First-principles data

Compound & Space group & Case & Functional & Remark & Result \\
\hline
CrPd$_9$Ag$_2$ & No. 123 & (110)-layered antiferromagnetic order & DFT (r2SCAN) & - & DOS within ~0.4 eV of E$_F$ 1.015 states/eV per atom; largest local magnetic moment (spin contribution) 3.399 μ_B; energy referenced to the state obtained from a ferromagnetic (FM) initial guess -77.70 meV per Cr atom \\
Pt$_2$Ni$_3$TiAl$_6$ & No. 38 & uniaxial strain ∥ [100]: +0.75% & DFT (r2SCAN) & doubtful: the average over energy may be far from the value at the Fermi level itself, and can even change the other way & DOS within ~0.4 eV of E$_F$ 0.435 states/eV per atom \\
HfZr3Co4Pd4In4 & P-43m & on the lattice of HfZr3Co4Ni4In4 & hybrid DFT (HSE06) & - & DOS within ~0.4 eV of E$_F$ 0.190 states/eV per atom; DOS spin polarization near E$_F$ 50.30 %; largest local magnetic moment (spin contribution) 1.864 μ_B \\
La3Ag2NiGa2Sn & Cm & - & DFT (r2SCAN) & - & DOS within ~0.4 eV of E$_F$ 0.621 states/eV per atom; total energy with respect to the Amm2-ordered phase 3.426 meV atom⁻¹ \\
iron(III) selenide & No. 148 & without spin polarization & DFT-PBEsol & - & DOS within ~0.4 eV of E$_F$ 1.175 states/eV per atom; E − E$_{FM}$ (reference started ferromagnetic) 2.63 meV per Fe atom \\
Pd2AgCu3 & I4/mmm & - & hybrid DFT (HSE06) & - & DOS within ~0.4 eV of E$_F$ 0.179 states/eV per atom \\
Y6IrSe12 & R-3 & - & DFT (r2SCAN) & - & DOS within ~0.4 eV of E$_F$ 0.793 states/eV per atom \\
Y$_4$Pb$_3$Si$_5$ & No. 5 & - & DFT (LDA) & - & DOS within ~0.4 eV of E$_F$ 0.448 states/eV per atom \\
Mg$_3$Y$_3$RhCuZn & No. 190 & under +3.38% shear between [1$\bar{1}$00] and [11$\bar{2}$0] & vdW-DF3-opt2 & - & DOS within ~0.4 eV of E$_F$ 0.730 states/eV per atom \\
Cd$_2$InSn & No. 11 & - & rMS-RPBEl & - & DOS within ~0.4 eV of E$_F$ 0.416 states/eV per atom \\
Mg4Ag2Au4InHg & P2/m & - & hybrid DFT (HSE06) & - & DOS within ~0.4 eV of E$_F$ 0.222 states/eV per atom \\
HfZrB & No. 10 & - & DFT-PBEsol & - & DOS within ~0.4 eV of E$_F$ 0.619 states/eV per atom \\
Ba$_2$MnSe$_4$ & No. 69 & under uniaxial strain of -3% in the [100] direction, other dimensions fixed & DFT-PBEsol & not the ground state; doubtful: the average over energy may be far from the value at the Fermi level itself, and can even change the other way & DOS within ~0.4 eV of E$_F$ 0.532 states/eV per atom \\
Nb4Mo8IrRh3 & Cm & +3% biaxial strain in the (001) plane & DFT (r2SCAN) & - & DOS within ~0.4 eV of E$_F$ 1.047 states/eV per atom; ΔE vs. the undeformed cell 42.20 meV atom⁻¹; average in-plane stress (tensile positive) 13.39 GPa \\
La$_5$ZnPb$_3$ & No. 193 & -0.8% (0001) biaxial strain & hybrid DFT (HSE06) & - & DOS within ~0.4 eV of E$_F$ 0.846 states/eV per atom \\
indium(I) selenide & No. 58 & 4 GPa & DFT-PBEsol & - & DOS within ~0.4 eV of E$_F$ 0.300 states/eV per atom \\
Pd$_2$As & No. 36 & (001) biaxial strain, ε$_∥$ = -3.6%, ε$_⊥$ = 0 & r2SCAN+rVV10 & - & DOS within ~0.4 eV of E$_F$ 0.320 states/eV per atom \\
Ti$_3$ZrBi$_2$P$_2$ & No. 187 & 10 GPa & DFT-PBEsol & - & DOS within ~0.4 eV of E$_F$ 0.463 states/eV per atom \\
ordered Hf$_{0.5}$Zr$_{0.5}$Ga & No. 5 & -1.5% (100) biaxial strain & DFT-PBEsol & - & DOS within ~0.4 eV of E$_F$ 0.594 states/eV per atom; ΔE vs. the undeformed cell 7.836 meV atom⁻¹; average in-plane stress (tensile positive) -4.320 GPa \\
Ge$_2$BiO$_3$ & No. 12 & - & MVS & - & DOS within ~0.4 eV of E$_F$ 0.181 states/eV per atom \\
ReW$_3$S$_4$Te$_4$ & No. 6 & - & r2SCAN+D3(BJ) & - & DOS within ~0.4 eV of E$_F$ 0.224 states/eV per atom \\
BaFePtP$_2$ & No. 22 & - & TM & - & DOS within ~0.4 eV of E$_F$ 0.629 states/eV per atom; largest local magnetic moment (spin contribution) 1.801 μ_B \\
GaMnIr2 & P4/mmm & spins 120° spiral & DFT (LDA) & - & DOS within ~0.4 eV of E$_F$ 0.530 states/eV per atom; largest local magnetic moment (spin contribution) 3.304 μ_B; energy relative to the solution from a ferromagnetic initial guess 22.23 meV per Mn atom \\
Sr2Cu2O5 & Pbam & - & DFT-PBEsol & - & DOS within ~0.4 eV of E$_F$ 0.560 states/eV per atom \\
CrMnSb$_2$O$_8$ & No. 65 & - & optPBE-vdW & - & DOS within ~0.4 eV of E$_F$ 0.192 states/eV per atom; DOS spin polarization near E$_F$ 55.79 %; largest local magnetic moment (spin contribution) 3.510 μ_B \\
Ag$_4$Co$_3$IrTe$_8$ & No. 166 & -3% (0001) biaxial strain & hybrid DFT (HSE06) & - & DOS within ~0.4 eV of E$_F$ 0.205 states/eV per atom; ΔE vs. the undeformed cell 19.33 meV atom⁻¹; average in-plane stress (tensile positive) -4.012 GPa \\
Co$_2$Ni$_3$Pt$_5$Cu$_6$ & No. 1 & P1-ordered, unlike-pair fraction 41% & DFT-PBEsol & - & DOS within ~0.4 eV of E$_F$ 1.039 states/eV per atom; DOS spin polarization near E$_F$ -34.64 %; largest local magnetic moment (spin contribution) 1.753 μ_B; energy per atom referenced to the P1-ordered phase with 59% unlike pairs 29.38 meV atom⁻¹ \\
Ir3Fe3Pd & Cmcm & on the lattice of Ir3Fe3Ni & DFT (r2SCAN) & - & DOS within ~0.4 eV of E$_F$ 0.830 states/eV per atom; largest local magnetic moment (spin contribution) 2.992 μ_B \\
WVSSe$_2$Te & No. 156 & at the lattice parameters of WMoSSe$_2$Te & DFT (LDA) & - & DOS within ~0.4 eV of E$_F$ 0.442 states/eV per atom; DOS spin polarization near E$_F$ -7.46 %; largest local magnetic moment (spin contribution) 0.712 μ_B \\
USbBi & No. 129 & - & LDA (VWN) & - & DOS within ~0.4 eV of E$_F$ 2.324 states/eV per atom; largest local magnetic moment (spin contribution) 1.944 μ_B \\
Nb$_4$CoPtAl$_6$ & No. 164 & -0.8% (0001) biaxial strain & DFT-PBEsol & - & DOS within ~0.4 eV of E$_F$ 0.570 states/eV per atom; ΔE vs. the undeformed cell 2.110 meV atom⁻¹; average in-plane stress (tensile positive) -2.584 GPa \\
MoWRu$_2$Ni$_4$Si$_{10}$ & No. 5 & - & hybrid DFT (HSE06) & - & DOS within ~0.4 eV of E$_F$ 0.234 states/eV per atom \\